Compound & Space group & System & Method & Remark & Result \\
\hline
HfZrO4 & Pc & La on Zr's site, polar orthorhombic phase, Hf and Zr in alternate (001) planes, charge +2, spin 3/2, about C1 symmetry, nucleus: La with 8 O at 2.29 to 2.91 Å, part of the defect, 4.7 Å from the atom with the most spin & r²SCAN on HSE06 geometries & a lower, rearranged state exists; the ground state is unsure; the defect's images may have set the spin's place; the isotropic part lacks core polarization & isotropic ¹³⁹La hyperfine coupling a 51.3 MHz; axial ¹³⁹La hyperfine coupling b (A∥ = a + 2b) 14.6 MHz \\
GaAs (F-43m) with Cd replacing 3.7% of the Ga atoms (8.1×10²⁰ cm⁻³) & - & periodic neutral impurities, r2SCAN lattice of the undoped host, spin-orbit coupling neglected & r2SCAN & not checked against measurements & Fermi level below the valence band edge 0.243 eV; Fermi level below the conduction band edge 1.073 eV \\
Ta & Im$\bar{3}$m, No. 229 & isolated [100] nanowire with a diameter of 0.79 nm, made, periodic cell containing 9 atoms & r2SCAN & magnetic here, unlike the bulk, perhaps spuriously; functionals differ widely on its moments; its moments gain little, and may vanish with more k-points & density of states at the Fermi level 1.24 states/(eV atom) \\
bare Si0.5Ge0.5(100), with buckled dimers (p(2×2)) & - & reaction SiCl4 → SiCl3* + Cl*, 1.22 nm² cell, gas at 10 Pa & transition-state theory on HSE06-D3(BJ)//r²SCAN+rVV10 & r2SCAN+rVV10 missed its lab check on sticking probabilities; a by-product's leaving isn't counted; a lower path may exist; one random arrangement of the alloy; the saddle covers only part of the step; with estimated vibrations & log10 of the net rate per site in s⁻¹, ignoring competing reactions (150 °C) 2.2; log10 of the net rate per site in s⁻¹, ignoring competing reactions (250 °C) 2.0; log10 of the net rate per site in s⁻¹, ignoring competing reactions (350 °C) 1.9; log10 of the net rate per site in s⁻¹, ignoring competing reactions (450 °C) 1.8 \\
C & Fd$\bar{3}$m, No. 227 & B dopant on the C lattice site at the Shockley partial with 30° between its line and Burgers vector, Burgers vector 1/6⟨112⟩, line along ⟨110⟩, glide plane (111), core structure: glide set, with its core atoms paired along the line, one defect per 10.1 Å of line & r2SCAN & this method missed its lab check in Si & binding energy to the dislocation (positive if they attract, Fermi level 0.07 eV above the valence band) 0.80 eV; binding energy to the dislocation (positive if they attract, Fermi level 4.16 eV above the valence band) 0.54 eV \\
process Si(CH$_{3}$)$_{3}$(OSiH$_{3}$) + HCl → SiCl(CH$_{3}$)$_{3}$ + SiH$_{3}$(OH) in the aqueous phase & - & solutes in molecular (undissociated) form, 1 M in pure water, implicit solvation only & ωB97M-V/C-PCM//B3LYP-D4 & checked against only a few measurements & Gibbs energy of reaction at 25 °C -0.4 kJ/mol \\
a-GaZnO (Ga:Zn = 1:5) & - & O atom (bonded to 4 Zn; 2.87 Å from the defect) (the lower in shift of 2 such) at an O vacancy holding two H (charge +2; as one H on metal and a hydroxyl; the missing O was bonded to 2 Ga and 1 Zn; nearest metals Ga at 1.4 Å, Zn at 1.9 Å, Ga at 2.3 Å, Zn at 3.6 Å and Zn at 3.6 Å) & r2SCAN & not checked against measurements; a learned potential made the glass; includes a lasting rearrangement of the glass; without the cell's charged background, about 0.2 eV higher per unit of positive charge; with the core hole its sign may differ & initial-state O 1s binding-energy shift (relative to its element's mean in the defect-free film) 0.09 eV; initial-state O 1s binding-energy shift (relative to the same atom without the defect) 0.03 eV \\
orthorhombic Pca2₁ Hf$_{0.5}$Zr$_{0.5}$O$_{2}$ & - & polar-phase (111) in-plane lattice, ε$_{∥}$ = +3%, this phase in its lowest-energy epitaxial orientation, single quasirandom Hf$_{16}$Zr$_{16}$O$_{64}$ supercell & r²SCAN+rVV10 & not checked against measurements & energy relative to the polar Pca21 film 0.0 meV per formula unit \\
W2CoB2 & Immm & - & RPBE + Boltzmann transport & the same calculation in r2SCAN missed its lab check & phonon-limited resistivity at 373 K (along a) 25.9 μΩ cm; phonon-limited resistivity at 373 K (along b) 19.3 μΩ cm; phonon-limited resistivity at 373 K (along c) 35.1 μΩ cm; phonon-limited resistivity at 373 K (averaged over directions) 25.2 μΩ cm \\
an isolated pair of neutral Cu and Os atoms & - & lowest electronic state found, spin-unrestricted & scalar-relativistic r²SCAN & - & expectation value of S² (1.4 Å apart) 1.19; expectation value of S² (1.5 Å apart) 3.78; expectation value of S² (1.6 Å apart) 3.79; expectation value of S² (1.8 Å apart) 3.80; expectation value of S² (2 Å apart) 3.80; expectation value of S² (2.2 Å apart) 3.80 \\
wz-CoO(0001) with 5.7 bridging OH nm⁻², as a model of the native oxide on cobalt & - & reaction O-H* + HfCp(OMe)3 → O-Hf(OMe)3* + CpH (HfCp(OMe)3 = (cyclopentadienyl)trimethoxohafnium), supercell area of 1.40 nm² & r²SCAN+rVV10 & this method missed its lab check on barriers; includes a rearrangement of the surface; other bonds change too & activation barrier (from the adsorbed state) 0.71 eV \\
60°-aligned MoS$_{2}$ (bottom)/WS$_{2}$ (top) heterobilayer with stacking order AbA-CbC & - & stacking listed bottom to top, anions in uppercase, strained to a common in-plane lattice constant, symmetric dual-gate doping, electronic temperature 300 K, fixed atomic positions & r²SCAN+rVV10 & not checked against measurements; rough if the carriers fill a light pocket & Fermi level minus the valence band maximum with 3×10¹³ holes per cm² -65 meV; Fermi level minus the valence band maximum with 1×10¹³ holes per cm² -7 meV; Fermi level minus the valence band maximum with 0.3×10¹³ holes per cm² 33 meV; Fermi level minus the conduction band minimum with 0.3×10¹³ electrons per cm² -26 meV; Fermi level minus the conduction band minimum with 1×10¹³ electrons per cm² 15 meV; Fermi level minus the conduction band minimum with 3×10¹³ electrons per cm² 62 meV \\